First-principles data

Formula, Space group, Method, Electron MFP at 300 K from r²SCAN [nm]
Ca₂ReC₂, Pnma, "phonons alone in r2SCAN, at 300 K", 12.1
PtIrO2, R-3m, "phonons alone in r2SCAN, at 300 K", 25.2